Calculated properties

interstitial O near the interface of amorphous Al2O3 on amorphous InGaZnO4, 2.3 Å into the amorphous Al2O3 from interface 1, bonded to 1 Al + 1 In + 1 O at charge +1, bonded to 2 Al + 1 In at charge -2 by r²SCAN (remark: one site in one model; a metastable level in HSE06; the glass itself may hold the carrier; includes a wider rearrangement of the stack; the defect moves or rebonds away from this site; not converged with the cell's size; the same calculation in HSE06 missed its lab check) → E_t − E_v (0/-1), a-InGaZnO4 0.67 eV, E_t − E_v (-1/-2), a-InGaZnO4 0.77 eV
oxygen vacancy (V_O) close to the interface between amorphous SiO2 and amorphous InGaZnO4 (model 2), 6.6 Å deep in the a-InGaZnO4 layer measured from interface 1, bonded to 3 Ga and 1 In by r²SCAN (remark: one site in one model; a metastable level in HSE06; the glass itself may hold the carrier; the same calculation in HSE06 missed its lab check) → E_t − E_v (+1/0), a-InGaZnO4 1.12 eV